When ZrTa2Hf3 (#123) is calculated with optB86b-vdW, the DOS within ~0.2 eV of E_F is 1.741 states/eV per atom.
When CuSe (Pmmn) is calculated with HSE06+D3(BJ), the DOS within ~0.2 eV of E_F is 0.360 states/eV per atom.
When TiPdAg2 (#59) is calculated with LDA, the DOS within ~0.2 eV of E_F is 0.676 states/eV per atom.
When Ta6CN2 (#162) is calculated with r2SCAN, the DOS within ~0.2 eV of E_F is 0.304 states/eV per atom.
We ran WC on YNi3Cu2 (#191) (biaxially strained by +0.75% in the (0001) plane) and found that its DOS within ~0.2 eV of E_F is 0.698 states/eV per atom, its strain energy E_s is 0.983 meV atom⁻¹ and its direction-averaged in-plane stress σ_ip (positive for tension) is 2.076 GPa.
When AgPd (#141) is calculated with LDA, the DOS within ~0.2 eV of E_F is 0.380 states/eV per atom.
When BaAl (#221) is calculated with PBEsol, the DOS within ~0.2 eV of E_F is 0.922 states/eV per atom and the mean Fermi velocity ⟨v_F⟩ is 4.316 10⁵ m/s.
We ran PBEsol on TiZr2V (F-43m) (on the lattice of TiNb2V) and found that its DOS within ~0.2 eV of E_F is 1.679 states/eV per atom, its mean Fermi velocity ⟨v_F⟩ is 3.441 10⁵ m/s, its polarization-averaged intraband plasma energy is 6.339 eV and its ρ_0λ averaged over transport directions is 5.023 10⁻¹⁶ Ω m².
We ran AM05 on Ti2WMoC4 (#10) and found that its DOS within ~0.2 eV of E_F is 0.321 states/eV per atom.
We ran WC on Hf2VAu (#123) (keeping the Ti2VAu lattice) and found that its DOS within ~0.2 eV of E_F is 0.911 states/eV per atom and its mean Fermi velocity ⟨v_F⟩ is 3.724 10⁵ m/s.
When TaCu3 (#221) is calculated with rVV10, the DOS within ~0.2 eV of E_F is 1.528 states/eV per atom and the mean Fermi velocity ⟨v_F⟩ is 2.362 10⁵ m/s.
We ran HSE06 on MoNi (#51) (keeping the MoIr lattice) and found that its DOS within ~0.2 eV of E_F is 0.646 states/eV per atom and its mean Fermi velocity ⟨v_F⟩ is 4.013 10⁵ m/s.
We ran HSE06 on NiCu2Al (P4/mmm) and found that its DOS within ~0.2 eV of E_F is 0.321 states/eV per atom and its mean Fermi velocity ⟨v_F⟩ is 8.079 10⁵ m/s.
When Ti4TaCo3 (#123) (+1.6% strain along the [110] axis, no transverse cell relaxation) is calculated with PBEsol, the DOS within ~0.2 eV of E_F is 1.019 states/eV per atom, the strain energy E_s is 2.706 meV atom⁻¹ and the applied uniaxial stress (σ > 0 for tension) is 3.939 GPa.
When Hf2SSeTe2 (#44) is calculated with AM05, the DOS within ~0.2 eV of E_F is 0.198 states/eV per atom.
When Ti2N (#166) (under an applied pressure of 8 GPa) is calculated with r2SCAN, the DOS within ~0.2 eV of E_F is 0.784 states/eV per atom and the mean Fermi velocity ⟨v_F⟩ is 3.121 10⁵ m/s.
We ran PBEsol on CaVPt2Sn (#119) and found that its DOS within ~0.2 eV of E_F is 0.669 states/eV per atom, its G_VRH is 31.79 GPa, its Young's modulus (Voigt–Reuss–Hill average) is 88.02 GPa, its elastic stiffness constant C11 is 149.1 GPa, its elastic stiffness constant C12 is 97.31 GPa and its elastic stiffness constant C13 is 116.8 GPa.
When PdAuZn (#107) is calculated with HSE12s (remark: doubtful: it relaxed to a cell whose proportions differ from the given one's by over 8%), the DOS within ~0.2 eV of E_F is 0.276 states/eV per atom and the mean Fermi velocity ⟨v_F⟩ is 10.20 10⁵ m/s.
When YCu5As (P4/mmm) is calculated with r2SCAN, the DOS within ~0.2 eV of E_F is 0.407 states/eV per atom.
When D022 VAl3 (#139) (shear strain of +6.75% between the [100] and [001] directions) is calculated with vdW-DF-cx, the DOS within ~0.2 eV of E_F is 0.251 states/eV per atom, the mean Fermi velocity ⟨v_F⟩ is 1.999 10⁵ m/s, the strain energy E_s is 22.54 meV atom⁻¹ and the τ_shear is 7.335 GPa.
We ran PBEsol on In4AlAs3Sb2 (#160) (biaxially strained by +0.75% in the (0001) plane) and found that its DOS within ~0.2 eV of E_F is 0.041 states/eV per atom, its strain energy E_s is 1.060 meV atom⁻¹ and its direction-averaged in-plane stress σ_ip (positive for tension) is 0.756 GPa.
We ran HISS on CaYIr4 (#216) (biaxially strained by +3% in the (001) plane, cell otherwise fixed) (remark: doubtful: this method may have relaxed the cell to another structure than the given one) and found that its DOS within ~0.2 eV of E_F is 0.570 states/eV per atom, its strain energy E_s is 36.62 meV atom⁻¹ and its direction-averaged in-plane stress σ_ip (positive for tension) is 10.65 GPa.
When YZr2Ni (#99) is calculated with HSE06, the DOS within ~0.2 eV of E_F is 0.510 states/eV per atom and the mean Fermi velocity ⟨v_F⟩ is 4.309 10⁵ m/s.
We ran MS0 on MgHfIrAl (#216) (keeping the MgHfIrGa lattice) and found that its DOS within ~0.2 eV of E_F is 0.185 states/eV per atom and its mean Fermi velocity ⟨v_F⟩ is 3.131 10⁵ m/s.
We ran HSE06 on Ti2HfBi (#123) (keeping the Ti2TaBi lattice) and found that its DOS within ~0.2 eV of E_F is 0.652 states/eV per atom and its mean Fermi velocity ⟨v_F⟩ is 3.418 10⁵ m/s.
When anti-ThCr2Si2-type La2BiO2 is calculated with HSE06, the DOS within ~0.2 eV of E_F is 0.126 states/eV per atom.
We ran PBEsol on Ti3CuZn2 (P4mm) and found that its DOS within ~0.2 eV of E_F is 0.800 states/eV per atom, its DOS spin polarization near E_F is -2.47 %, its G_VRH is 47.03 GPa, its Young's modulus (Voigt–Reuss–Hill average) is 125.1 GPa, its elastic stiffness constant C11 is 155.6 GPa and its elastic stiffness constant C12 is 88.83 GPa.
When HgSnSe (Cmme) (at 3 GPa) is calculated with r2SCAN, the DOS within ~0.2 eV of E_F is 0.126 states/eV per atom.
When TiN (#189) is calculated with HSE06, the DOS within ~0.2 eV of E_F is 0.400 states/eV per atom.
We ran PBEsol on Zr2RuGe (#11) and found that its DOS within ~0.2 eV of E_F is 0.582 states/eV per atom, its G_VRH is 47.45 GPa, its Young's modulus (Voigt–Reuss–Hill average) is 128.3 GPa, its VRH Poisson's ratio is 0.351, its longitudinal sound velocity v_l (polycrystalline) is 5.079 km s⁻¹ and its transverse wave speed c_T in a polycrystalline solid is 2.430 km s⁻¹.
We ran r2SCAN on Li2PdAl (#216) and found that its DOS within ~0.2 eV of E_F is 0.352 states/eV per atom and its mean Fermi velocity ⟨v_F⟩ is 8.917 10⁵ m/s.
We ran r2SCAN on Sc2IrCu (#225) (biaxially strained by +2.4% in the (110) plane) and found that its DOS within ~0.2 eV of E_F is 0.562 states/eV per atom, its mean Fermi velocity ⟨v_F⟩ is 4.988 10⁵ m/s, its strain energy E_s is 11.44 meV atom⁻¹ and its direction-averaged in-plane stress σ_ip (positive for tension) is 4.521 GPa.